Simulation summary

1. CuNb2Sb3 (P-4m2): HSE06 hybrid DFT K_0 134 GPa
2. CuFe2Si (Fm-3m): BEEF-vdW K_0 187 GPa
3. TaCu3 (P-6m2): DFT (PBEsol) K_0 161 GPa
4. BaTaP2 (R-3m): PET-MAD-S 1.6 (machine-learned potential) K_0 91 GPa
5. Rb3ClBr2 (P-3m1), lattice fixed to that of Cs3ClBr2: MACE-MPA-0+D3(BJ) (machine-learned potential) K_0 7 GPa
6. InAl3SbAs3 (Pmm2): BEEF-vdW K_0 56 GPa
7. TaCr2AlC2 (P63/mmc): DFT (PBEsol) K_0 184 GPa
8. CaNb2In4 (I4/mmm): HSE06 hybrid DFT K_0 94 GPa
9. AuSnBi (P-43m): PET-OMat-S (machine-learned potential) K_0 66 GPa
10. Rb2LaBiTe4 (P2/m), under 1 GPa: PET-OMat-S (machine-learned potential) K_0 29 GPa
11. TlOI (Pmmn): rev-vdW-DF2 K_0 30 GPa
12. LiIrSn2O6 (R3): MACE-MPA-0 (machine-learned potential) K_0 105 GPa